{"compound": "YNiO3", "space_group": "P21/c", "method": "r2SCAN+U", "ΔH_f [eV atom⁻¹]": -2.51}
{"compound": "LiCaB3As", "space_group": "I4/mmm, no. 139", "method": "r2SCAN+rVV10", "calculated electronic band gap [eV]": 0.00}
{"compound": "Cu2Ge2MoTe5", "space_group": "P-1, no. 2", "method": "r2SCAN+rVV10", "crystallographic density D_x [g/cc]": 6.50, "formation energy with respect to competing phases [meV per atom]": 53, "cohesive energy E_c [eV atom⁻¹]": 3.60, "electronic density of states at the Fermi level N(E_F) [per eV per atom]": 0.24}
{"compound": "CsRb3CaCr3Br6Cl6", "space_group": "P4mm, no. 99", "method": "r2SCAN+rVV10", "ΔH_f [eV atom⁻¹]": -1.84}
{"compound": "(221)-oriented Nb4BeSi surface", "space_group": "P4/mcc, no. 124", "method": "r2SCAN", "surface energy [J/m^2]": 2.83}
{"compound": "Fe4Ni4N", "space_group": "I4/mmm, no. 139", "method": "r2SCAN", "shear modulus G [GPa]": 70, "tensile modulus [GPa]": 188}
{"compound": "MgPd5P4", "space_group": "P4/mmm, no. 123", "method": "r2SCAN+rVV10", "ΔH_f [eV atom⁻¹]": -0.41}
{"compound": "Sc9B", "space_group": "R-3m, no. 166", "method": "r2SCAN", "remark": "the magnetic order is undecided", "maximum atomic magnetic moment μ_max [μ_B]": 0.45, "magnetization [T]": 0.27, "modulus of the electron spin polarization P(E_F) [%]": 12, "energy gain of the FM state over the most stable alternative spin configuration [meV per magnetic atom]": 0.0}
{"compound": "CaY2Ti2O7", "space_group": "Cm, no. 8", "system": "double counting: following, bands: pbesol, kelvin: 600", "method": "PBEsol+DMFT at 600 K", "DMFT fractional weight of one magnetic ion species in the states at the poorer gap edge [%]": 83}
{"compound": "(103)-oriented NbSbS3 surface", "space_group": "Pnma, no. 62", "method": "r2SCAN+rVV10", "vacuum work function [eV]": 4.29}
{"compound": "Ti3Nb2Sb", "space_group": "P-3m1, no. 164", "method": "r2SCAN", "ΔH_f [eV atom⁻¹]": -0.25}
{"compound": "Nb2Mn4Ga3C3", "space_group": "C2/m, no. 12", "method": "r2SCAN", "ΔH_f [eV atom⁻¹]": -0.28}